Computed values

Compound  System  Method  Maximum Cl-Sn-Cl angle [°]
gaseous Sn(CH2SiMe3)Cl3⁻  doublet, anion of: trichloro(trimethylsilylmethyl)tin  ωB97X-D3(BJ)  159